Simulation summary

r²SCAN+rVV10 run on La2Hf2O5Se2 (No. 139) finished: electron effective mass = 0.59 electron masses
SG4 run on HfNb2Si2 (101) (No. 127), 10.8 Å film finished: theoretical band gap = 0.00 eV
SevenNet-0 (machine-learned potential) run on Sr2MgZnBi4 (No. 119) finished: bulk modulus = 25 GPa
r²SCAN run on Fe2CoPd3 (P4/mmm), (101) surface, 10.3 Å film finished: surface energy = 1.92 J/m²